DFT results

When MgCd$_{2}$Hg$_{2}$Se$_{5}$ (magnesium cadmium mercury selenide) (space group No. 20) is calculated with PET-MAD-S 1.6 (machine-learned potential), the transverse acoustic velocity v$_{T}$ in polycrystalline form is 1.557 km s⁻¹ and the Θ$_{D}$ (elastic) is 170.5 K.
When monoclinic Fe1 Na1 P2 Ru1 (space group C2) is calculated with PET-OMat-S (machine-learned potential), the transverse acoustic velocity v$_{T}$ in polycrystalline form is 3.511 km s⁻¹ and the Θ$_{D}$ (elastic) is 471.7 K.
We ran MACE-MPA-0 (machine-learned potential) on intermetallic InAlBi$_{2}$ (space group No. 38) and found that its transverse acoustic velocity v$_{T}$ in polycrystalline form is 1.318 km s⁻¹ and its Θ$_{D}$ (elastic) is 133.4 K.
We ran MACE-MPA-0 (machine-learned potential) on intermetallic Ba$_{2}$Mg$_{4}$CoPt (space group No. 6) and found that its transverse acoustic velocity v$_{T}$ in polycrystalline form is 2.142 km s⁻¹ and its Θ$_{D}$ (elastic) is 236.0 K.
When As$_{2}$S$_{2}$Sb$_{4}$Se (space group No. 2) (P-1 site ordering) is calculated with PET-OMAD-S (machine-learned potential), the transverse acoustic velocity v$_{T}$ in polycrystalline form is 1.476 km s⁻¹ and the Θ$_{D}$ (elastic) is 164.4 K.
We ran PET-OMat-S (machine-learned potential) on intermetallic Sc$_{3}$HfAg$_{4}$ (space group No. 139) (50% unlike-species pairs, I4/mmm ordering) and found that its transverse acoustic velocity v$_{T}$ in polycrystalline form is 1.784 km s⁻¹ and its Θ$_{D}$ (elastic) is 219.8 K.
We ran PET-OMat-S (machine-learned potential) on Ba2Mg6Si2Ge (space group Cm) and found that its transverse acoustic velocity v$_{T}$ in polycrystalline form is 3.070 km s⁻¹ and its Θ$_{D}$ (elastic) is 339.6 K.
We ran PBEsol on Cu2ZnSiSe2Te2 (space group C2) and found that its transverse acoustic velocity v$_{T}$ in polycrystalline form is 2.218 km s⁻¹ and its Θ$_{D}$ (elastic) is 258.7 K.
When Y2CoPd3 (space group R-3m) is calculated with PBEsol, the transverse acoustic velocity v$_{T}$ in polycrystalline form is 2.375 km s⁻¹ and the Θ$_{D}$ (elastic) is 306.8 K.
We ran PET-OMAD-S (machine-learned potential) on BeZnSeTe (space group Ima2) and found that its transverse acoustic velocity v$_{T}$ in polycrystalline form is 2.488 km s⁻¹ and its Θ$_{D}$ (elastic) is 293.4 K.
When intermetallic TiMoCo (space group No. 44) (at the lattice parameters of WMoCo) is calculated with PBEsol, the transverse acoustic velocity v$_{T}$ in polycrystalline form is 2.623 km s⁻¹ and the Θ$_{D}$ (elastic) is 366.5 K.
We ran PBEsol on intermetallic Co$_{4}$PtPd$_{2}$Ni$_{3}$ (space group No. 99) and found that its transverse acoustic velocity v$_{T}$ in polycrystalline form is 2.939 km s⁻¹ and its Θ$_{D}$ (elastic) is 429.2 K.